DFT results

Crystal	Symmetry	System	Method	Computed smallest valence-to-conduction band gap at the same k-point [eV]
rhombohedral ordered Sc₀.₆In₀.₄N	R3̄m	+0.75% biaxial strain in the (0001) plane	hybrid DFT (HSE06)	3.158
SnSiO4	I41md	-	DFT (LDA)	2.443